Calculated properties

crystal, symmetry, case, theory, remark, result, expt.
MoTe2, P63mc, -, r2SCAN+rVV10, -, lattice parameter a 3.546 Å; lattice parameter c 28.74 Å; density ρ 7.454 g/cm³; mean NN distance 2.720 Å; avg. interlayer spacing 7.185 Å, MoTe2 (P63/mmc): density = 7.7 g/cm³
MoNbS8Sn2, Pmm2, -, r2SCAN+rVV10, -, lattice parameter a 3.429 Å; unit-cell parameter b 12.07 Å; lattice parameter c 6.157 Å, -
O6TaTi2, P4_2/mnm, -, DFT (r2SCAN), -, lattice parameter a 4.691 Å; lattice parameter c 8.981 Å, -
AsSbSe2Y4, P2/m, "Ge_Sb defect, 1 out of 4", DFT (r2SCAN), -, lattice parameter a 7.188 Å; unit-cell parameter b 4.161 Å; lattice parameter c 7.217 Å; average bond length at the dopant site (6 nearest neighbors) 2.844 Å; atomic volume change ΔΩ/Ω_0 -0.880 %, -
Sc2YZn, P4mm, -, DFT (r2SCAN), -, lattice parameter a 3.407 Å; lattice parameter c 8.264 Å, -
AlMoW2, P4_2/mmc, "Cd_Al defect, 1 out of 8", DFT (r2SCAN), -, lattice parameter a 5.001 Å; lattice parameter c 4.933 Å; average bond length at the dopant site (12 nearest neighbors) 2.823 Å; atomic volume change ΔΩ/Ω_0 0.862 %, -
ordered Mg0.5Zn0.5Zr2, P4/mmm, "Ti_Zr defect (next to 4 Mg and 8 Zr), 1 out of 16", DFT (PBEsol), -, lattice parameter a 3.011 Å; lattice parameter c 13.63 Å; average bond length at the dopant site (12 nearest neighbors) 3.124 Å; atomic volume change ΔΩ/Ω_0 -1.029 %, -
C4HfNb2V, I4/mmm, -, DFT (r2SCAN), -, lattice parameter a 4.465 Å; lattice parameter c 8.855 Å, -
CTi2, I4_1/amd, "Gd_Ti defect, 1 out of 16", DFT (PBEsol), -, lattice parameter a 6.115 Å; lattice parameter c 8.644 Å; average bond length at the dopant site (3 nearest neighbors) 2.375 Å; atomic volume change ΔΩ/Ω_0 3.472 %, -
ScPd5Si, P4/mmm, "Pb substituting for Si, 1 in 4", DFT (r2SCAN), -, lattice parameter a 3.993 Å; lattice parameter c 7.042 Å; average bond length at the dopant site (8 nearest neighbors) 2.619 Å; atomic volume change ΔΩ/Ω_0 3.760 %, -
CdMg3Te4, Pmm2, -, hybrid DFT (HSE06), -, lattice parameter a 4.589 Å; unit-cell parameter b 9.168 Å; lattice parameter c 6.479 Å; density ρ 4.238 g/cm³; mean NN distance 2.801 Å; mean interatomic distance between magnesium and its 4 nearest neighbouring atoms 2.796 Å, -
cubic Laves phase Co2Nb, -, "Cd_Nb defect, 1 out of 8", DFT (r2SCAN), -, lattice parameter a 6.791 Å; average bond length at the dopant site (16 nearest neighbors) 2.842 Å; atomic volume change ΔΩ/Ω_0 5.355 %, -
Mn3N, -, "(11-20) film, about 8 Å thick", DFT (PBEsol), doubtful, lattice parameter a 4.424 Å; unit-cell parameter b 6.330 Å; mean NN distance 2.006 Å; z_max − z_min of the atomic positions 6.542 Å, -
NbPd2, -, "film, in (110) orientation,, ~9 Å thick", DFT (PBEsol), -, lattice parameter a 4.724 Å; unit-cell parameter b 8.376 Å; mean NN distance 2.663 Å; z_max − z_min of the atomic positions 6.980 Å, -
Al3Au8, R-3c, "Si_Al defect (site 3 of 3), 1 out of 12", DFT (r2SCAN), -, lattice parameter a 7.794 Å; lattice parameter c 42.23 Å; average bond length at the dopant site (10 nearest neighbors) 2.771 Å; atomic volume change ΔΩ/Ω_0 0.196 %, -
Ca6SeTe5, C2/m, "Bi substituting for Te (site 1 of 3), 1 in 20", DFT (r2SCAN), -, lattice parameter a 7.754 Å; unit-cell parameter b 13.32 Å; lattice parameter c 7.749 Å; average bond length at the dopant site (6 nearest neighbors) 3.232 Å; atomic volume change ΔΩ/Ω_0 0.346 %, -
In2Ga2Se3Te, P1, "Ge substituting for Ga (next to 1 Ga and 3 Se), 1 in 8", r2SCAN+D3(BJ), -, lattice parameter a 3.988 Å; unit-cell parameter b 6.923 Å; lattice parameter c 8.610 Å; average bond length at the dopant site (4 nearest neighbors) 2.599 Å; atomic volume change ΔΩ/Ω_0 0.328 %, -
AsGaIn5P5, Cm, "Se_P defect (site 5 of 5), 1 out of 15", DFT (r2SCAN), -, lattice parameter a 15.36 Å; unit-cell parameter b 4.193 Å; lattice parameter c 9.897 Å; average bond length at the dopant site (4 nearest neighbors) 2.692 Å; atomic volume change ΔΩ/Ω_0 1.504 %, -
Hg3SeTe2, I-4m2, -, DFT (PBEsol), -, lattice parameter a 4.537 Å; lattice parameter c 19.06 Å; density ρ 7.924 g/cm³; mean NN distance 2.751 Å; minimum interatomic distance 2.696 Å, -
BaCuInMg2, Fmm2, -, DFT (PBEsol), doubtful: the cell's symmetry or starting geometry may have kept it from a lower structure, lattice parameter a 6.497 Å; unit-cell parameter b 6.532 Å; lattice parameter c 12.23 Å; mean NN distance 2.882 Å; mean interatomic distance between copper and its 5 nearest neighbouring atoms 2.750 Å, -
Al4CuNi3, Pmmm, "Ga_Al defect (next to 8 Ni), 1 out of 16", DFT (r2SCAN), -, lattice parameter a 2.891 Å; unit-cell parameter b 4.075 Å; lattice parameter c 8.152 Å; average bond length at the dopant site (8 nearest neighbors) 2.504 Å; atomic volume change ΔΩ/Ω_0 0.074 %, -
CuN2P, I-42d, "Ru_Cu defect, 10% Ru doping", DFT (r2SCAN), -, lattice parameter a 4.483 Å; lattice parameter c 7.680 Å; average bond length at the dopant site (4 nearest neighbors) 2.143 Å; atomic volume change ΔΩ/Ω_0 0.850 %, -
Cd2Mn3O8, C2/m, "N_O defect (site 1 of 3), 1 out of 16", DFT (r2SCAN), not the ground state; doubtful, lattice parameter a 10.74 Å; unit-cell parameter b 5.811 Å; lattice parameter c 4.948 Å; average bond length at the dopant site (3 nearest neighbors) 1.896 Å; atomic volume change ΔΩ/Ω_0 0.261 %, -
S3Sc2, P-3m1, -, HSE06+D3, -, lattice parameter a 3.717 Å; lattice parameter c 9.125 Å; density ρ 2.831 g/cm³; mean NN distance 2.518 Å; avg. interlayer spacing 9.125 Å, S3Sc2 (Fddd): density = 2.91 g/cm³
CdSe, Fm-3m, -, DFT (PBEsol), -, lattice parameter a 5.640 Å, -
BaCaCu2Si2, P-3m1, -, DFT (r2SCAN), -, lattice parameter a 4.092 Å; lattice parameter c 9.325 Å, -
GeSi2, P6_3/mmc, "Mg_Si defect (next to 4 Si), 1 out of 24", DFT (r2SCAN), -, lattice parameter a 3.891 Å; lattice parameter c 19.44 Å; average bond length at the dopant site (4 nearest neighbors) 2.573 Å; atomic volume change ΔΩ/Ω_0 1.554 %, -
Bi4Mg5Sr, P-3m1, "K_Sr defect, 1 out of 4", DFT (r2SCAN), -, lattice parameter a 4.745 Å; lattice parameter c 15.45 Å; average bond length at the dopant site (6 nearest neighbors) 3.475 Å; atomic volume change ΔΩ/Ω_0 0.438 %, -
SrMgInAl2, Imm2, -, DFT (r2SCAN), -, lattice parameter a 4.504 Å; unit-cell parameter b 4.566 Å; lattice parameter c 12.10 Å, -
B24AuSi7, Cm, close pair, DFT (r2SCAN), -, lattice parameter a 14.11 Å; unit-cell parameter b 8.438 Å; lattice parameter c 12.41 Å; d_min(Au–Au) 2.529 Å, -
Mg2ScZn, P4mm, -, DFT (r2SCAN), -, lattice parameter a 3.166 Å; lattice parameter c 8.134 Å, -
HgMgTe6Zn4, Cm, "Al_Zn defect (site 1 of 4), 8.33% Al doping", DFT (r2SCAN), -, lattice parameter a 16.46 Å; unit-cell parameter b 4.412 Å; lattice parameter c 10.56 Å; average bond length at the dopant site (4 nearest neighbors) 2.659 Å; atomic volume change ΔΩ/Ω_0 1.079 %, -